Computed values

Sc$_{4}$ZrN$_{5}$ [I4/m], neutral vacant nitrogen site (Va$_\text{N}$); r²SCAN+rVV10; net moment change per monovacancy (ΔM$_{vac}$) 0.00 μB
rh-diindium trioxide, neutral vacant oxygen site (Va$_\text{O}$); r2SCAN; net moment change per monovacancy (ΔM$_{vac}$) 0.00 μB
Ba$_{2}$DyTaO$_{6}$ [I4/m], neutral vacant oxygen site (Va$_\text{O}$); r2SCAN (remark: 4f moments left out); net moment change per monovacancy (ΔM$_{vac}$) 0.00 μB
TaRu$_{7}$ [P-6m2], neutral vacant tantalum site (Va$_\text{Ta}$); r2SCAN; net moment change per monovacancy (ΔM$_{vac}$) 0.00 μB
CsTlI₄ [P2₁/c], neutral Tl-site vacancy; r²SCAN+rVV10; net moment change per monovacancy (ΔM$_{vac}$) 1 μB
Sr$_{6}$Cd$_{2}$As$_{2}$S$_{5}$ [R-3m], neutral vacant sulfur site (Va$_\text{S}$); r2SCAN; net moment change per monovacancy (ΔM$_{vac}$) 0.00 μB
Gd$_{8}$Si$_{4}$O$_{19}$ [P2$_{1}$], neutral vacant silicon site (Va$_\text{Si}$); r2SCAN; net moment change per monovacancy (ΔM$_{vac}$) 0.00 μB
Li5BeVSiO8 [P-42m], neutral O vacancy; r2SCAN; net moment change per monovacancy (ΔM$_{vac}$) 0.00 μB
Th2TiN4 [Cmce], neutral N vacancy; r2SCAN; net moment change per monovacancy (ΔM$_{vac}$) 0.00 μB
Ti8TaW11N20 [P4mm], neutral N vacancy; r2SCAN; net moment change per monovacancy (ΔM$_{vac}$) 0.00 μB
Mg$_{2}$Pd$_{6}$B [P-62m], neutral vacant magnesium site (Va$_\text{Mg}$); r2SCAN; net moment change per monovacancy (ΔM$_{vac}$) 0.00 μB
ThZr$_{2}$N$_{4}$ [Pnma], neutral vacant nitrogen site (Va$_\text{N}$); r2SCAN; net moment change per monovacancy (ΔM$_{vac}$) 0.57 μB